Within r²SCAN, Ba₃ScPb₂O₉ [P3̄m1, No. 164] is found to have a cell length a of 5.999 Å and a unit-cell edge length c of 7.367 Å. Within HSE06, BaSr₂RhO₅ [Immm, No. 71] is found to have a mean density of states in a window of roughly ±0.4 eV centred on E_F of 0.075 states/eV per atom, a spin polarization P close to the Fermi level of -98.48 % and a maximum atom-resolved spin moment of 0.584 μ_B.